bare θ-TaN(0001), ending in Ta, ordered monolayer of the phosphonic acid C12H27O3P (R-PO(OH)2 → RPO3H* + ½ H2, R = dodecyl), 3.84 molecules per nm², 2 per cell by rev-vdW-DF2 (remark: a head's P has sunk onto the metal, so it's no plain phosphonate; a packing with broken molecules is lower, so the layer may not last; a proton has passed between the heads, so the equation gives their average form) => number of gauche dihedrals in the tail chains 0 per cell, average number of bonds between adsorbate and surface, Nb 3 per molecule, average O(molecule)–Ta(surface) bond distance 2.12 Å
Ru(acac)2(CO)2 adsorbed on Ru(10-15) precovered with 8.9 H per nm², 1.69 nm² cell, acac: acetylacetonate by rev-vdW-DF2 => largest Ru-C bond length inside the adsorbate 2.24 Å
amorphous In-Ga-O with In:Ga = 1:1, O atom (bonded to 3 Ga; 3.75 Å from the defect) at interstitial H (charge -1; as a hydroxyl; nearest metals Ga at 2.3 Å, In at 2.6 Å, In at 2.7 Å, Ga at 2.7 Å and Ga at 2.7 Å) by r²SCAN (remark: such values missed their lab check; a learned potential made the glass; metals trap two of the electrons, and in HSE06 such forms are almost never as stable as charge +1; includes a lasting rearrangement of the glass) => ¹⁷O quadrupole coupling constant (C_Q) 5.25 MHz, asymmetry ηQ of the quadrupole coupling tensor 0.49
Cl_Se/V_Se complex (vacancy on the opposite side of the layer) in free-standing monolayer 2H-MoSe₂ by r2SCAN+rVV10 + spin-orbit coupling (remark: such values missed their lab check) => E(0/+) - E_VBM 0.37 eV, E_CBM - E(0/+) 1.09 eV, ε(+1/0) vs. vacuum -5.11 eV, E(-/0) - E_VBM 1.32 eV, E_CBM - E(-/0) 0.14 eV, ε(0/-1) vs. vacuum -4.16 eV
amorphous In-Zn-O with In:Zn = 5:1, O atom (bonded to 4 In; 3.61 Å from the defect) at interstitial H (charge +1; as a hydroxyl; nearest metals In at 2.6 Å, In at 2.7 Å, In at 2.8 Å, In at 2.9 Å and In at 3.1 Å) by r²SCAN (remark: such values missed their lab check; a learned potential made the glass) => ¹⁷O quadrupole coupling constant (C_Q) -2.23 MHz, asymmetry ηQ of the quadrupole coupling tensor 0.89
rutile TiO2 (space group P42/mnm), Cr on Ti's site, charge -1, spin 3/2, about D2h symmetry, nucleus: O with 2 Ti at 1.91 Å and 1 Cr at 1.99 Å, 1.99 Å from the atom with the most spin, mean of 2 alike by PBEsol on HSE06 geometries => a_iso(¹⁷O) 3.78 MHz, ¹⁷O anisotropic HFCC A_aniso (A∥ = A_iso + 2A_aniso) 0.52 MHz, electric quadrupole interaction constant eQV_zz/h of O-17 -2.17 MHz, atomic spin population (Voronoi partitioning) 0.012 electrons
O_i in the interface region of Al₂O₃ on Ga-terminated GaAs(001), 0.5 Å into the GaAs from interface 2, the lower cation-terminated (001) face of GaAs against Al2O3, bonded to 1 As + 1 Ga at charge 0, bonded to 1 Al + 2 Ga at charge -2 by r²SCAN (remark: one site in one model; its depth differs with its charge; the same calculation in HSE06 missed its lab check) => 0/-2 CTL relative to the GaAs VBM 0.75 eV
V_O with added N near the a-SiO₂/a-InGaZnO₄ interface, a-InGaZnO₄ side of interface 1, d = 1.3 Å by r²SCAN (remark: one site in one model; a metastable level in HSE06; the glass itself may hold the carrier; the passivant doesn't stay bonded at the defect; includes a wider rearrangement of the stack; an unsure charge correction; the same calculation in HSE06 missed its lab check) => Fermi level above the amorphous InGaZnO₄ VBM at which charge states +5 and +4 have equal formation energy 0.92 eV
H_i in the interface region of HfO₂ on In-terminated InAs(001), 7.1 Å into the InAs from interface 2, the lower cation-terminated (001) face of InAs against HfO2, bonded to 1 As at charge +1, bonded to 1 In at charge -1 by r²SCAN (remark: one site in one model; its depth differs with its charge; the same calculation in HSE06 missed its lab check) => effective U for charge state 0 -0.89 eV
c-BN, vacancy–Be defect pair (Va_N–Be_B), energetically preferred configuration in each charge state by DD-r2SCAN (remark: not checked against measurements) => relaxation volume ΔV_rel of the +1 charge state, Fermi energy at the valence band edge 3.4 Å3, trace of the relaxation volume tensor for q = +1, EF at the CBM 4.0 Å3, strain derivative of the defect formation energy, dE_f/dε, for biaxial tension in the (001) plane, q = +1, EF at the VBM -136 meV/%, rate of change of the formation energy with uniaxial-stress tensile strain along [110], q = +1, Fermi energy at the valence band edge, lowest value over orientations -97 meV/%, formation energy change per unit tensile strain under [110] uniaxial stress, highest value over orientations, q = +1, EF at the valence band maximum -41 meV/%
interstitial hydrogen near the interface between Al₂O₃ and Si(001), 0.8 Å on the a-Al₂O₃ side of interface 2, the lower (001) face of Si, +1 state bonded to 1 O, -1 state bonded to 1 Si by TASK (remark: one site in one model; one charge is only metastable; its depth differs with its charge; the same calculation in HSE06 missed its lab check) => defect level (+1/-1) above EV of silicon -0.35 eV
dimerized Si(100) slab (2×1 reconstruction, one terminal H per dimer atom), band of the C-C stretch of CH bonded to two C and Ru (mixed with the bend of CH bonded to two C and Ru; the 3rd highest in wavenumber of 3 such; 2 modes per cell) at the reacting site after the step Si-H* + Ru(EtCp)(dmpd) → Si-Ru(EtCp)* + Hdmpd (dmpd = 2,4-dimethylpentadienyl), slab model with a cell area of 1.2 nm² by GGA-PBEsol (remark: not checked against measurements; the product may have lower forms) => IR band intensity per simulation cell (electric field along the surface normal) 0.1 km/mol
2H-WSe₂, H–Nb defect pair (Hᵢ–Nb_W), 2H, lattice fixed at experiment, q = 0, C2v by RPBE => interatomic distance d_H–W from the defect H, averaged over 2 adjacent W atoms 1.897 Å
decomposition of adsorbed Rh(cyclo[CCHCHCHCH])(1,5-cyclooctadiene) to adsorbed Rh(1,5-cyclooctadiene) and adsorbed cyclo[CCHCHCHCH] on the (100) surface of rhodium, cod: 1,5-cyclooctadiene by harmonic transition-state theory on optB88-vdW//rev-vdW-DF2 (remark: the same calculation in rev-vdW-DF2 missed its lab check on barriers) => log₁₀(k_−1/s⁻¹), reverse step, per site with θ = 1 for each reacting adsorbate, T = 300 °C 11.5
hydroxylated monoclinic ZrO2(001), with 7.5 bridging OH per nm², band of the rock of CH3 bonded to Si (mixed with the antisymmetric Si-C stretch of CH3 bonded to Si; the 2nd highest in wavenumber of 3 such; 2 modes per cell) at the reacting site after the step O-H* + SiMe3(NMe2) → O-SiMe3* + HNMe2, 1.1 nm² cell by rev-vdW-DF2 (remark: such values missed their lab check in r2SCAN+rVV10; the product may have lower forms) => ω_harm (intensity-weighted mean) 744 cm^-1
trimethylsilylated α-cristobalite SiO₂(101) (2.4 OSiMe3/nm², 2.4 OH/nm²), band of the antisymmetric deformation of CH3 bonded to Si (6 modes per cell) at the reacting site before the step O-H* + HfCl4 → O-HfCl3* + HCl, slab model with a cell area of 1.6 nm² by r2SCAN+rVV10 (remark: such values missed their lab check in r2SCAN+rVV10; one of several forms of this termination) => harmonic wavenumber of the lowest mode in the band 1433 cm^-1, harmonic frequency ω of the band's highest-frequency mode 1455 cm^-1
amorphous mixed oxide of indium, gallium and zinc in the atomic proportions 2:1:3, In atom (bonded to 6 O; 2.82 Å from the defect) at interstitial H (charge -1; as a hydroxyl; nearest metals Zn at 2.3 Å, In at 2.5 Å, Zn at 2.6 Å, In at 2.8 Å and In at 2.8 Å) by HSE06 on r2SCAN geometries (remark: such values missed their lab check, which had only other elements; a learned potential made the glass; it may ionize in a larger cell; metals trap two of the electrons, and in HSE06 such forms are almost never as stable as charge +1) => indium-115 quadrupolar coupling C_Q 226 MHz
a Ga dangling bond (backed by three N) near the interface of Si3N4 on GaN(1-100), 0.6 Å into the GaN from interface 1 by HSE (remark: one site in one model; one charge is only metastable; this method failed its lab check on Si and SiC) => 0/-1 CTL relative to the GaN VBM 3.59 eV, Ec − E(0/-1), GaN -0.38 eV, Fermi level above the amorphous Si₃N₄ VBM at which charge states 0 and -1 have equal formation energy 2.91 eV, EC − Et (0/-1, a-Si₃N₄) 1.54 eV
the aqueous cleavage of the Si-C bond of SiF3-CH2CH2SiH3 (a cluster model of SiC or SiCO) by OH⁻, 3 further explicit waters, etchant at 1 mol/L, associative path by LC-ωPBE-D3(BJ)/SMD//B3LYP-D4 (remark: this method missed its lab check; the change with temperature is unreliable) => log10 k (Eyring, per bond, k in s⁻¹, 80 °C, 1 M etchant) -8.6
bare Mo(110) substrate, ordered monolayer of the carboxylic acid C12H25NO2 (R-COOH → RCOO* + ½ H2, R = 11-aminoundecyl), packing density 4.09 molecules/nm², 2 per supercell by r2SCAN+rVV10 on rev-vdW-DF2 geometries (remark: not checked against measurements) => surface work function prior to functionalisation 4.77 eV
Ge vacancy near the HfO₂/Ge(001) interface, in Ge, 1.8 Å from interface 1 (upper Ge(001) face in contact with HfO₂), site coordinated by 4 Ge by TASK (remark: one site in one model; includes a wider rearrangement of the stack; not converged with the cell's size; the same calculation in HSE06 missed its lab check) => effective U for charge state 0 -1.79 eV, effective U for charge state -1 0.28 eV, effective U for charge state -2 1.24 eV, effective U for charge state -3 -0.37 eV
adsorbate-free (100) surface of Si₀.₅Ge₀.₅ with p(2×2)-ordered tilted dimers, surface Ge atom (bonded to 2 Si and Ge, and to Al of the adsorbate; 0.4 Å below the adsorbate-free surface's top heavy atom) beside reacted AlMe2Cl (split into CH3AlCl (on Ge and Si) and CH3 (on Si)), coverage 0.82 × 10¹⁴ cm⁻² by HSE06 ΔSCF on r2SCAN+rVV10 geometries (remark: its lab check passed, but had no case like this; one random arrangement of the alloy; a 3p hole stands in for the 3d one; other products may be lower) => Ge 3d5/2 BE (vs. E_vac of the adsorbate-free surface, one-point calibration to experiment) 34.07 eV, Ge 3d5/2 core-level shift with respect to the substrate line 0.13 eV
clean (110) facet of rutile-structured SnO₂, reaction Sn(dmae)2* + Hdmae(g) → Sn(dmae)3* + H* (on O) (dmae = 2-dimethylaminoethoxide) at a top Sn atom (originally bonded to 5 O), in-plane supercell area: 1.29 nm2 by RPBE//r2SCAN+rVV10 (remark: not checked against measurements; a state may be metastable; crowded by its periodic images; sensitive to the slab's thickness; the last uptake includes an O atom's return to its site) => ΔE_rxn for the ligand-uptake step -1.17 eV
the reaction cyclo[C(CHCH2)CCCHCH]* → cyclo[C(CHCH)CCCHCH]* + H* on Al-terminated NiAl(100) by rev-vdW-DF2 => transition-state C–H bond length for the bond being broken 1.58 Å, rigid-slab imaginary frequency at the first-order saddle point, given as a positive number 896 cm^-1, net charge on the adsorbate at the saddle point (Bader partitioning) -3.36 e, ZPE difference between transition state and initial state -0.14 eV